Formula  Space group  Theory  Density [g/cm³]  Energy above competing phases [meV/atom]  Cohesive energy [eV/atom]  States at Fermi level [per eV per atom]
Fe5Pt4  I4/mmm  r2SCAN  14.18  61  5.37  0.59